crystal & theory & excess energy over the binary phases [meV/atom] \\
\hline
3C-BP voltage-blocking layer 20 µm thick with a dopant concentration of 2·10¹⁵ cm⁻³ & PBEsol & 0.0 \\
10-micrometer layer of the 2H polytype of AlN with 6 × 10¹⁶ dopant atoms/cm³ & PBEsol & 0.0 \\
20 um 4H-Al$_3$GaN$_4$ (dopant conc. 4E+15 cm-3) & PBEsol & 12.8 \\
0.7 µm of In2AsP, doped to 1e15 cm⁻³ & PBEsol & 5.9 \\
2e15 cm⁻³ doped Al$_3$InAs$_4$ of thickness 0.6 µm & PBEsol & 8.6 \\
1e15 cm⁻³ doped Al$_3$GaSb$_4$ of thickness 1.45 µm & PBEsol & 3.1 \\
10 µm of 2H-SiC, doped to 5e16 cm⁻³ & PBEsol & 0.6 \\
1e15 cm⁻³ doped Ga$_4$As$_3$Sb of thickness 0.65 µm & PBEsol & 25.4 \\